Simulation summary

formula; symmetry; system; functional; remark; result
single Ga atom on Se-deficient freestanding monolayer GaSe, one Se atom removed from the top surface; -; -; rev-vdW-DF2 on r²SCAN+rVV10 geometries; "the same calculation in r2SCAN+rVV10 missed its lab check; may not be converged"; "E_ads at the most favorable site, referenced to the isolated atom, positive for binding 1.94 eV; ΔETS for atom permeation, referenced to the gas-phase atom 0.31 eV; energy at the most stable site relative to an adatom on the pristine sheet -1.00 eV; transition-state energy of through-layer migration, adatom on the pristine layer as reference 1.25 eV"
one yttrium atom on an unsupported, defect-free monolayer of 1H-NbS2; -; -; RPBE on rev-vdW-DF2 geometries; the same calculation in r2SCAN+rVV10 missed its lab check; "E_ads at the most favorable site, referenced to the isolated atom, positive for binding 6.40 eV; ΔETS for atom permeation, referenced to the gas-phase atom -1.98 eV"
single Pt atom on unsupported pristine monolayer hexagonal BN at 2% equibiaxial tensile strain; -; -; HSE06+rVV10 on r²SCAN+rVV10 geometries; the same calculation in r2SCAN+rVV10 missed its lab check; "E_ads at the most favorable site, referenced to the isolated atom, positive for binding 1.69 eV; ΔETS for atom permeation, referenced to the gas-phase atom 4.30 eV"
Cr adatom on free-standing 1L 1H-WS2 with one top-face S atom exchanged for O; -; -; r²SCAN+rVV10; this method missed its lab check; "E_ads at the most favorable site, referenced to the isolated atom, positive for binding 1.11 eV; energy change on moving one Cr atom from the bulk to its most stable site 2.64 eV; energy at the most stable site relative to an adatom on the pristine sheet -0.07 eV"
single Al atom on free-standing monolayer 1H-MoS2 with a V_MoS6 vacancy complex (one Mo and its six S neighbours missing); -; -; RPBE on r²SCAN+rVV10 geometries; "the same calculation in r2SCAN+rVV10 missed its lab check; the empty opening is metastable"; "E_ads at the most favorable site, referenced to the isolated atom, positive for binding 6.20 eV; energy at the most stable site relative to an adatom on the pristine sheet -5.20 eV"
one Au atom on free-standing monolayer 1H-WSe2 with a vacancy of one W and three of its Se neighbours (cut from the upper face); -; -; r²SCAN+rVV10; this method missed its lab check; "E_ads at the most favorable site, referenced to the isolated atom, positive for binding 3.52 eV; ΔETS for atom permeation, referenced to the gas-phase atom -3.22 eV; energy change on moving one Au atom from the bulk to its most stable site 0.29 eV; transition-state energy of through-layer migration, bulk gold as reference 0.60 eV; energy at the most stable site relative to an adatom on the pristine sheet -2.57 eV; transition-state energy of through-layer migration, adatom on the pristine layer as reference -2.27 eV"
one bismuth atom on a suspended hexagonal BN single layer with one nitrogen monovacancy; -; -; r²SCAN+rVV10; this method missed its lab check; "E_ads at the most favorable site, referenced to the isolated atom, positive for binding 3.34 eV; ΔETS for atom permeation, referenced to the gas-phase atom 4.58 eV; energy change on moving one Bi atom from the bulk to its most stable site -0.80 eV; transition-state energy of through-layer migration, bulk bismuth as reference 7.13 eV; energy at the most stable site relative to an adatom on the pristine sheet -3.17 eV; transition-state energy of through-layer migration, adatom on the pristine layer as reference 4.76 eV"
aluminum; Fm-3m; Mn-F complex (substitutional Mn and off-center substitutional F on two Al sites), 108-site supercell, 4.40 Å apart, on lattice sites 4.88 Å apart, sharing 1 host neighbour, F beside 3 Al; PBEsol on rescaled r²SCAN geometries; "the same calculation in r2SCAN missed its lab check on indium's pairs in Cu and Ag; takes r2SCAN's k-mesh correction, which is too large for this functional; may include binding to the vacancy beside F; may not be converged with the k-mesh"; binding energy Eb (positive values indicate an attractive interaction) 0.060 eV